First-principles data

NiRh3Al4 [P4/mmm] | r2SCAN | ε2 at 0.5 eV excluding the intraband (Drude) term 28 | ε2 at 0.75 eV excluding the intraband (Drude) term 44 | ε2 at 1 eV excluding the intraband (Drude) term 29 | ε2 at 1.25 eV excluding the intraband (Drude) term 22 | ε2 at 1.5 eV excluding the intraband (Drude) term 18 | ε2 at 2 eV excluding the intraband (Drude) term 13
GaSr2SiP [P2_1/m, monoclinic] | r2SCAN+rVV10 | mean Bader charge on strontium atoms 1.41 e | mean Bader charge on gallium atoms 0.00 e | mean Bader charge on silicon atoms -1.21 e | mean Bader charge on phosphorus atoms -1.62 e
CuNi3La2As4 [P-4m2, tetragonal] | r2SCAN | C_abs/V of a small sphere in water (400–700 nm) 15 μm²/μm³ | C_abs/V of a small sphere in water (700–1350 nm) 7.7 μm²/μm³
AgNa4Br5 [R-3m, rhombohedral] | r2SCAN+rVV10 | ΔE(VB1–VB2) 0.00 eV
GaAuMgY [F-43m, cubic] | r2SCAN | mean atoms-in-molecules (AIM) basin volume for Y 15.3 Å3 | mean atoms-in-molecules (AIM) basin volume for Mg 6.5 Å3 | mean atoms-in-molecules (AIM) basin volume for Au 32.3 Å3 | mean atoms-in-molecules (AIM) basin volume for Ga 27.2 Å3
WYO4Br [C2/m, monoclinic] | r2SCAN | electron DOS mass mde 1.5 m_e | conduction-band effective DOS at 300 K 4.5e+19 per cm³ | energy difference between the first and second conduction bands 0.43 eV | valence-band hole effective mass 1.0 m_e | valence-band density-of-states effective mass 8.1 m_e | effective density of states at the valence band edge at 300 K 5.8e+20 per cm³
Ti2TaNi2Al5 [P4/mbm] | r2SCAN | calculated energy gap including spin-orbit interaction 0.00 eV
sodium zinc orthosilicate [Pna2_1, orthorhombic] | r2SCAN | mean Bader charge on sodium atoms 0.88 e | mean Bader charge on zinc atoms 1.32 e | mean Bader charge on silicon atoms 3.30 e | mean Bader charge on oxygen atoms -1.59 e
Fe7Ga3 [C2/m] | r2SCAN | elastic tensor component C46 0.1 GPa
HgKCsCl4 [P2_1/m, monoclinic] | r2SCAN+rVV10 | calculated direct band gap with SOC 3.26 eV
full-Heusler InHfPd2 | r2SCAN | ε2 at 3 eV excluding the intraband (Drude) term 9.7 | ε2 at 5 eV excluding the intraband (Drude) term 11
Y2Ni4GaSn3 [P-4m2] | r2SCAN | V/N 18 Å³/atom
ZrYLa14 [P4/mmm, tetragonal] | r2SCAN | mean atoms-in-molecules (AIM) basin volume for La 35.7 Å3 | mean atoms-in-molecules (AIM) basin volume for Y 32.1 Å3 | mean atoms-in-molecules (AIM) basin volume for Zr 38.3 Å3
KRbCs2I4 [P2/m, monoclinic] | r2SCAN+rVV10 | V/N 51 Å³/atom
BiAu9Ca2 [R-3m, rhombohedral] | r2SCAN | shortest Au–Au bond length 2.76 Å | minimum Ca–Au interatomic distance 3.13 Å | minimum Au–Bi interatomic distance 3.26 Å
NpFrTe2 [P6_3/mmc, hexagonal] | r2SCAN+rVV10 | me* 0.44 m_e